Calculated properties

At the HSE12 level, monoclinic AsBiSc4Se2 in P2/m, no. 10 shows a density of states N(E) averaged over approximately E_F ± 0.4 eV of 0.322 states/eV per atom.
According to r2SCAN+rVV10, cubic BCo6Zr2 in Fm-3m, no. 225 has a density of states N(E) averaged over approximately E_F ± 0.4 eV of 0.392 states/eV per atom, a spin polarization near the Fermi level of -54.23 % and a maximum local spin moment of 0.723 μ_B.
According to rVV10, V substituting for W (next to 6 S) in NbW3S6Se2 in Imm2 (1 in 6) has a density of states N(E) averaged over approximately E_F ± 0.4 eV of 0.401 states/eV per atom.
According to GAM, Sc6GaZn in Amm2 has a density of states N(E) averaged over approximately E_F ± 0.4 eV of 1.343 states/eV per atom.
At the MVS level, a neutral Vac_Sc center (site 3 of 3) in tetragonal CuSc5Zn4 in P4/mmm, no. 123 (40-site supercell) shows a density of states N(E) averaged over approximately E_F ± 0.4 eV of 0.675 states/eV per atom.
According to HSE, a neutral Vac_Pt center in tetragonal CaGe2PdPt in I-4m2, no. 119 (25-site supercell) has a density of states N(E) averaged over approximately E_F ± 0.4 eV of 0.392 states/eV per atom.
At the GGA-PBEsol level, Ru substituting for Pd (site 2 of 2) in D022 NbPd3 in I4/mmm (1 in 27) shows a density of states N(E) averaged over approximately E_F ± 0.4 eV of 0.539 states/eV per atom.
At the GGA-PBEsol level, a neutral Vac_La center (next to 2 Pt, 1 S and 3 Se) in triclinic La6PtS2Se3 in P-1, no. 2 (36-site supercell) shows a density of states N(E) averaged over approximately E_F ± 0.4 eV of 0.588 states/eV per atom.
At the GGA-PBEsol level, Hf4GeSi in P4/mcc shows a density of states N(E) averaged over approximately E_F ± 0.4 eV of 0.458 states/eV per atom.
According to HISS, a neutral Ge_W center (next to 3 Ge and 7 Si) in orthorhombic GeSi5W3 in Fmm2, no. 42 (27-site supercell) has a density of states N(E) averaged over approximately E_F ± 0.4 eV of 0.172 states/eV per atom.
According to vdW-DF, a neutral O interstitial in MgZr2N in R3m (28-atom cell) has a density of states N(E) averaged over approximately E_F ± 0.4 eV of 0.595 states/eV per atom.
According to HSE, orthorhombic Al2Co6NbRh6Ta in Imm2, no. 44 (remark: doubtful: the cell may not be fully relaxed) has a density of states N(E) averaged over approximately E_F ± 0.4 eV of 0.535 states/eV per atom and an energy of mixing ΔE_mix (reference states: TaRh3Co3Al and NbRh3Co3Al, both in space group Amm2) of 0.563 meV per atom.
At the HSE level, a Ge_Pb center in cubic CPbY3 in Pm-3m, no. 221 (1 out of 8) shows a density of states N(E) averaged over approximately E_F ± 0.4 eV of 0.384 states/eV per atom.
At the r²SCAN level, cubic GaRhRuZr in F-43m, no. 216 shows a density of states N(E) averaged over approximately E_F ± 0.4 eV of 0.141 states/eV per atom.
According to r²SCAN, triclinic AuNb10Pt in P-1, no. 2 has a density of states N(E) averaged over approximately E_F ± 0.4 eV of 0.840 states/eV per atom, an isotropic shear modulus μ (Hill approximation) of 55.56 GPa, a Young's modulus (Voigt–Reuss–Hill average) of 152.0 GPa, an energy of mixing ΔE_mix (reference states: Nb5Pt and Nb5Au, both in space group C2/m) of 2.577 meV per atom, a ν_H of 0.368 and a polycrystalline longitudinal elastic wave velocity v_l of 5.075 km/s.
According to r2SCAN+SOC, the (110) facet of orthorhombic La3Pd in Cmcm, no. 63 (3.7 Å thick layer) has a density of states N(E) averaged over approximately E_F ± 0.4 eV of 2.000 states/eV per atom.